| Formula | Space group | System | measured | Method | Result |
|---|---|---|---|---|---|
| HfTaN₂ | P6̄m2 | - | - | DFT-LDA | a 3.000 Å; unit cell dimension c 5.477 Å |
| Ga₈Se₅S₃ | P3m1 | Gaᵢ×, 48-atom host supercell, chemical potentials taken from the elemental phases | - | PBE+D3(BJ) | defect formation energy 1.66 eV |
| Ca₂MgCdN₂I₂ | Cmm2 | - | - | GGA-PBEsol | me* 0.27 m0 |
| AlAsO4 | I-4 | - | AlAsO4 (trigonal, P3121): density 3.36 g/cm³ (293 K, X-ray density) | GGA-PBE | a 5.171 Å; unit cell dimension c 7.635 Å; ρ 2.699 g cm⁻³; mean nearest-neighbour distance 1.725 Å; mean interatomic distance between arsenic and its 4 nearest neighbouring atoms 1.716 Å |